Calculated properties

With PBEsol, we obtain for NaLaLiInCl6 in R3 a single-crystal elastic constant C33 of 26.20 GPa, a single-crystal elastic constant C44 of 7.50 GPa, a Γ-point frequency of the computational cell's topmost phonon branch of 250.4 1/cm, an isotropic Poisson ratio (VRH) of 0.374, an aggregate compressional wave velocity VP of 2.985 km/s and a polycrystalline shear wave velocity of 1.338 km/s.
Calculations on Ta2Cr in P4/nmm with PBEsol yield a single-crystal elastic constant C33 of 288.0 GPa, a single-crystal elastic constant C44 of 38.36 GPa, an isotropic Poisson ratio (VRH) of 0.398, an aggregate compressional wave velocity VP of 4.371 km/s, a polycrystalline shear wave velocity of 1.802 km/s and a ΘD (elastic) of 243.2 K.